Task: estimate the r2SCAN meta-GGA result for a self-supporting film (orientation (010), thickness 4.96 nm) of orthorhombic TiSi₂ (titanium disilicide) (space group Cmcm) (36-atomic-layer slab, Si-terminated on both sides, unrelaxed spacing of 1.99 Å to the subsurface Ti layer, T = 300 K, transport along [100], projected onto atomic spheres).
Answer: fraction of the ballistic conductance carried by surface states (more than 75% of their weight within 5 Å of the surface) 24 %

Q: What does HSE06 ΔSCF give for an O atom (bonded to 2 Ge at 1.73 to 1.80 Å with an angle of 140°; 3.7 Å from the defect's centre; 1.8 Å into the amorphous GeO2 from the interface) at a Ge dangling bond (backed by three Ge) (charge -1; 0.6 Å into the Ge from the interface) in a stack of GeO2 on Ge(001) (remark: atoms' shifts narrowly missed their lab check; one small model of the interface)?
A: The O 1s chemical shift relative to the same atom in the absence of the defect is -0.50 eV.

Task: estimate the rev-vdW-DF2 result for solid Zr(C5H9N2)4 (C5H9N2 has SMILES CC(=N)C=C(C)[NH-]) (crystal of discrete molecules packed in P21/c, 8 f.u. in the primitive cell).
Answer: average zirconium–nitrogen bond length 2.303 Å, shortest intermolecular C···H distance 2.67 Å, shortest intermolecular N···H distance 2.63 Å, shortest intermolecular carbon–carbon contact distance 3.37 Å and shortest intermolecular Zr···C distance 4.39 Å

Q: What does HSE06-D3(BJ)//r²SCAN+rVV10 give for the reaction Sn(CF3COO)3* + F* + CF3COOH(g) → Sn(CF3COO)4* + HF(g) at a top Sn atom (originally bonded to 6 F) on SnF4(001) (1.65 nm² cell) (remark: not checked against measurements; a state may be metastable)?
A: The reaction energy of ligand uptake is 0.12 eV.

Q: What does LAK on r²SCAN+rVV10 geometries give for HfS₂(P-3m1):N_S 5.56%, 1.7×10²¹ cm⁻³ (bulk layered compound, periodic impurities in the neutral charge state, lattice vectors from r2SCAN+rVV10 before doping, SOC off) (remark: the same calculation in HSE06 missed its lab check)?
A: The optical effective mass m*_opt (undoped host, rigid bands, same hole concentration) is 0.929 m0 and the unscreened plasma energy of the undoped host in the rigid-band approximation at the same hole concentration is 1.57 eV.

Task: estimate the r²SCAN with a full core hole result for an O atom (neighbours In at 2.05 Å (which has 6 O), In at 2.08 Å (6 O), In at 2.15 Å (6 O)) in amorphous indium gallium oxide with an atomic In:Ga ratio of 2:1 (non-defective cell, melt-quench realization 6, spectrum broadened by 1 eV, photon energies calibrated using the experimental ZnO peak) (remark: such values missed their lab check; a learned potential made the glass).
Answer: O K-edge XANES onset energy at σ = 0.25 Mb 531.54 eV, intensity-weighted mean energy of the O K-edge absorption (528–548 eV) 538.18 eV, E_peak (O K-edge XAS, peak 1 of 3) 533.5 eV, energy of the 2nd of 3 peaks in the O K-edge XANES 536.5 eV and position of the 3rd of 3 oxygen K-edge X-ray absorption peaks 538.3 eV

Task: estimate the LAK with a full core hole on r²SCAN geometries result for an O atom (neighbours Zn at 1.83 Å (which has 3 O), Ga at 1.86 Å (4 O), Ga at 1.91 Å (4 O); 3.4 Å from the defect) at an O vacancy (charge +2; the missing O was bonded to 2 In and 2 Zn; nearest metals Zn at 1.8 Å, In at 2.3 Å, In at 2.3 Å, Zn at 2.8 Å and Ga at 3.3 Å) in In-Ga-Zn oxide (amorphous, 1:1:2 metal atomic ratio) (remark: such values missed their lab check; a learned potential made the glass).
Answer: O K-edge XANES onset shift (same atom, with defect minus without) -0.03 eV and O K-edge XAS spectral centroid relative to that of the same atom in the absence of the defect 0.60 eV

Q: What does HSE06 hybrid DFT give for a F–vacancy defect pair (F(O)–V(O)) in zircon (ZrSiO₄) (global-minimum configuration found for each charge state) (remark: not checked against measurements)?
A: The algebraically smallest eigenvalue of P_ij, the elastic dipole tensor, in the +3 charge state with E_F at the valence-band edge (positive if the crystal expands) is 2.2 eV, the middle principal elastic dipole moment at charge +3, Fermi level at VBM (sign convention: positive expands the crystal) is 4.7 eV and the most positive principal value of the elastic dipole tensor for charge state +3, Fermi level pinned at the VBM (positive for an expansive defect) is 15.5 eV.

Q: What does DFT (PBEsol) give for the band of the symmetric C-H stretch of CH2 bonded to C and Zn (one mode per cell) at the reacting site before the step O-H* + O-ZnEt* → (O)2Zn* + C2H6 (earlier: ZnEt2 binds at O-H and loses Et as C2H6) on amorphous InGaZnO₄ surface with 6.9 OH groups per nm² (1.2 nm² surface cell) (remark: one small patch, and a learned potential made the glass)?
A: The d_avg of the bonds involved in the stretching mode is 1.105 Å.

Task: estimate the RPBE result for a Mg adatom on Ti(0001) (remark: the same calculation in r2SCAN+rVV10 missed its lab check on barriers).
Answer: E_d (hopping, easiest direction) 0.061 eV

Q: What does LAK on r²SCAN geometries give for orthorhombic Pmc2₁ MgZnO₂ with Mo at 2.6×10²¹ cm⁻³ on 12.5% of Zn sites (ordered alloy, periodic neutral dopants, undoped r2SCAN lattice, site symmetry m, no SOC) (remark: not checked against measurements; the host is distorted throughout the cell; another form is close in energy, and other methods may prefer it; the conduction band edge is ill-defined)?
A: The doping-induced shift of the lowest level of the split conduction band edge (minority spin) is -1.560 eV, the share of the minority-spin CBM spectral weight carried by the lowest split level is 31 %, the doping-induced shift of the second-lowest level of the split conduction band edge (minority spin) is 1.187 eV, the spectral weight of the second-lowest-energy component of the split conduction band minimum in the minority-spin channel is 41 %, the shift on doping of the third-lowest level of the split conduction band edge (minority spin) is 1.848 eV and the minority-spin spectral weight of the third-lowest split conduction-band-edge level is 11 %.

Q: What does CCSD(T)//ωB97X-D3(BJ) give for the gas-phase dissociation SiMe3(tBu) → SiMe3 + tBu (remark: not checked against measurements)?
A: The energy required to break the bond at T = 0 K is 3.60 eV.

Q: What does ωB97M-V/C-PCM//B3LYP-D4 give for the aqueous reaction Br2 + SiH2(GeH3)2 → GeH3Br + SiH2Br(GeH3) (undissociated molecules at 1 mol/L in pure water, no explicit solvent) (remark: checked against only a few measurements)?
A: The Gibbs free energy change for the reaction at 25 °C is -247.9 kJ mol⁻¹.

Q: What does r²SCAN+rVV10 give for the band of the C-H stretch of CH3 bonded to N (the higher in wavenumber of 2 such; 2 modes per cell) at the reacting site after the step SiMe3* → SiMe2* + Me* (earlier: SiMe3(NMe2) dissociates at its bond to NMe2) on bare Ir(111) surface (1.0 nm² surface cell) (remark: not checked against measurements; the product may have lower forms)?
A: The infrared intensity per cell for polarization perpendicular to the surface is 27 km/mol.

Task: estimate the HSE06 on r²SCAN geometries result for an In atom (bonded to 6 O; 3.92 Å from the defect) at an O vacancy holding one H (charge +1; as H on metal; the missing O was bonded to 3 In and 1 Ga; nearest metals In at 2.0 Å, In at 2.1 Å, Ga at 2.1 Å, In at 2.7 Å and Ga at 3.7 Å) in amorphous indium gallium oxide with an atomic In:Ga ratio of 3:1 (remark: such values missed their lab check, which had only other elements; a learned potential made the glass; the sign means little, as η is near 1).
Answer: ¹¹⁵In quadrupolar coupling constant C_Q -184 MHz

Q: What does harmonic transition-state theory on optB88-vdW//rev-vdW-DF2 give for the reaction H2* → 2 H* on Mo(110) precovered with 12.5 CO per nm² (1.12 nm² cell) (remark: the same calculation in rev-vdW-DF2 missed its lab check on clean surfaces' barriers; getting through the layer probably has a higher barrier)?
A: The log10 of the reverse rate constant in s⁻¹ at 300 °C, per site at unit coverages is 0.0.

Q: What does RPBE ΔSCF on r²SCAN+rVV10 geometries give for a C atom (bonded to 2 H and 2 C; one of 2 alike) of intact adsorbed BuNH2 on H-covered Ru(0001) (θ = 1 ML, fcc sites) (coverage 0.99 × 10¹⁴ cm⁻²) (remark: not checked against measurements; the hole is probably overscreened in this small cell)?
A: The core-level C 1s binding-energy shift (relative to C bonded to 2 H and 2 C in gaseous BuNH2, a mean over 2 such atoms, after adding the adsorbate-free surface's work function) is -0.72 eV.

Task: estimate the TASK on r²SCAN geometries result for InAlP₂ (space group P-4m2) with 12.5% of the In atoms replaced by Zn (1.4×10²¹ cm⁻³) (periodically doped ordered alloy, neutral impurities, r2SCAN cell parameters from before doping, excluding SOC) (remark: not checked against measurements).
Answer: rms hole–defect scattering matrix element of the dopant multiplied by supercell volume Ω, for q = 0.78 Å⁻¹ at 0.21 eV from the valence band maximum 52 eV Å³

Task: estimate the B3LYP-D4/C-PCM result for the aqueous cleavage of the Sn-O bond of Sn(OH)2F-OSn(OH)3 (a cluster model of SnO2) by HF2⁻ (3 further explicit waters, etchant at 1 mol/L, a path on which the metal first binds the new group) (remark: this method missed its lab check; the metal has fewer neighbors than in many solids, so may react far more easily than its film; the metal may hold too few waters; ωB97M-V's barriers on metals are below measured ones; forms with a further bridge, which can be much lower, were left out).
Answer: Gibbs free energy increase at 25 °C between the two points that define the ωB97M-V barrier 84.4 kJ mol⁻¹

Task: estimate the r²SCAN ΔSCF on r²SCAN+rVV10 geometries result for a surface O atom (bonded to 2 Hf, and to Hf of the adsorbate; 0.3 Å below the adsorbate-free surface's top heavy atom) beside intact adsorbed HfCl4 on OH-terminated m-HfO₂(001) (7.6 bridging OH nm⁻²) (coverage 0.95 × 10¹⁴ cm⁻²) (remark: its lab check passed, but had no case like this; partly dissociated, with a bond stretched by over 18%).
Answer: O 1s BE (vs. E_vac of the adsorbate-free surface, one-point calibration to experiment) 535.29 eV, E_B(O 1s) − E_B(substrate O 1s) -0.01 eV, initial-state contribution to the O 1s core-level shift relative to the substrate peak -0.13 eV and final-state term of ΔE_B(O 1s) relative to the substrate peak 0.12 eV

Q: What does r²SCAN+rVV10 give for a single Sn adatom on Au(111)?
A: The shortest interatomic distance to Au at the top of the lowest hopping barrier is 2.65 Å, the saddle-point height over the outermost atom of the clean surface, lowest-energy hopping path is 2.07 Å, the net Bader charge at the saddle point of the lowest-energy hopping path is 0.70 e and the magnitude of the adatom's Hirshfeld spin moment at the transition state of the lowest-barrier hop is 0.00 Bohr magnetons.

Q: What does HSE06 ΔSCF on r²SCAN+rVV10 geometries give for a surface Al atom (bonded to 6 O; 1.6 Å below the adsorbate-free surface's top heavy atom) beside reacted H2S (split into SH (on Al) and H (on O)) on hydroxylated (11̄02) surface of α-Al₂O₃ with OH coverages of 4.1 nm⁻² (terminal) and 4.1 nm⁻² (bridging) (coverage 0.82 × 10¹⁴ cm⁻²) (remark: its lab check passed, but had no case like this; other products may be lower)?
A: The E_B(Al 2p3/2) − E_B(substrate Al 2p3/2) is 0.29 eV.

Q: What does HSE06 hybrid DFT give for S on N's site next to interstitial N in wurtzite AlN (space group P63mc) (in its lowest form at each charge) (remark: the pair may not be bound; it may have changed its form; not checked against measurements)?
A: The defect level E(+1/0) − E_v, (001) biaxial strain of -2% is 1.706 eV.

Task: estimate the RPBE result for Ti substituting for W at the coincidence interface of tetragonal WSi₂(110) with N-terminated TiN(111) (1 solute per 0.71 nm², 4:9 surface unit cell match, twist angle 0.2°, TiN strain 1.2% and 0.4%) (remark: not checked against measurements; an idealized interface, with no sites tried inside the TiN).
Answer: solute binding energy at the most stable site relative to a substitutional site in bulk WSi₂, negative if bound -1.96 eV

Task: estimate the TASK result for Zn_Si near the a-SiO₂/a-InGaZnO₄ interface (distance to interface 2 = 5.7 Å, in a-SiO₂, O coordination number 4) (remark: one site in one model; a metastable level in HSE06; includes a wider rearrangement of the stack; the same calculation in HSE06 missed its lab check).
Answer: -1/-2 trap level above the valence band edge of amorphous InGaZnO₄ 0.86 eV

Q: What does rev-vdW-DF2 give for Al(CH3)2Cl adsorbed on Al-terminated γ-TiAl(110) precovered with 17.5 Al per nm² (supercell area of 1.37 nm²) (remark: this method missed its lab check on clean surfaces; an adsorbed state may be short-lived)?
A: The adsorption energy (negative values indicate binding) is -1.11 eV and the adsorption energy difference from the bare surface (positive if weaker) is 0.19 eV.

Q: What does BEEF-vdW on rev-vdW-DF2 geometries give for an ordered monolayer of the thiol C11H24S (R-SH → RS* + ½ H2, R = undecyl) on bare (110)-oriented RuAl surface (remark: this kind of calculation missed its lab check; r2SCAN+rVV10's magnetism here may be an artefact)?
A: The most stable coverage by energy per molecule (among 3.19, 3.99 and 5.32) is 3.19 molecules/nm².

Q: What does r2SCAN meta-GGA give for a freestanding [100]-oriented nanowire, 0.43 nm in diameter, of cubic TaN (tantalum nitride) (space group Fm3̄m) (6 atoms per unit cell, composition Ta₃N₃)?
A: The mean change in bond length after relaxation, relative to the as-cut structure is -2.6 % and the max. NW cross-sectional width (nucleus to nucleus) is 3.1 Å.

Task: estimate the r2SCAN meta-GGA result for an O atom (bonded to 1 In and 3 Zn; 3.33 Å from the defect) at an O vacancy (charge 0; the missing O was bonded to 3 In and 2 Zn; nearest metals Zn at 1.6 Å, In at 1.9 Å, In at 2.4 Å, Zn at 2.4 Å and In at 2.7 Å) in amorphous indium zinc oxide with an atomic In:Zn ratio of 1:2 (remark: not checked against measurements; a learned potential made the glass; includes a lasting rearrangement of the glass; with the core hole its sign may differ).
Answer: initial-state O 1s core-level binding energy shift relative to the O average in the defect-free film -0.18 eV and ΔE_B(O 1s, initial state) with respect to the same site in the defect-free cell -0.26 eV

Task: estimate the PBEsol ΔSCF on r²SCAN+rVV10 geometries result for a Si atom (in C3H9Si; bonded to 3 C, and to 3 Ta of the surface) of reacted SiHMe3 (split into C3H9Si (on Ta) and H (on Ta)) on pristine Ta(110) (coverage 0.81 × 10¹⁴ cm⁻²) (remark: its lab check passed, but had no case like this; other products may be lower).
Answer: E_B(Si 2p3/2) (E_F = 0, calibrated to one experimental line) 99.89 eV

Task: estimate the r²SCAN on HSE06 geometries result for Mn on Hf's site in HfSiO4 (space group I41/amd) (charge +2, spin 5/2, about Cs symmetry).
Answer: sum of Hf atomic spin populations -0.01 electrons, sum of Mn atomic spin populations 2.88 electrons, sum of O atomic spin populations 2.14 electrons and sum of Si atomic spin populations -0.01 electrons

Task: estimate the harmonic transition-state theory on optB88-vdW//rev-vdW-DF2 result for the reaction Rh(C2H4)2(acac)* + O* → Rh(C2H4)2* + CH3C(O)2CHC(CH3)O* on Rh(111) precovered with 7.6 O per nm² (1.57 nm² cell, acac: acetylacetonate) (remark: the same calculation in rev-vdW-DF2 missed its lab check on clean surfaces' barriers; the layer has a lower arrangement that the search missed; the barrier may be too high, as the path starts above the reactants' lowest state; the layer rearranges into a higher form than its reference, and a lower one may exist; the search may have missed a lower arrangement of the layer; the barrier may be too low, as DFT didn't follow the whole path; DFT didn't follow the whole path; may be too fast, as any rise to the separated fragments isn't counted).
Answer: log10 of the forward rate constant in site⁻¹ s⁻¹ at 200 °C and unit coverages -8.8, log10 of the forward rate constant in site⁻¹ s⁻¹ at 300 °C and unit coverages -5.2 and log10 of the forward rate constant in site⁻¹ s⁻¹ at 400 °C and unit coverages -2.7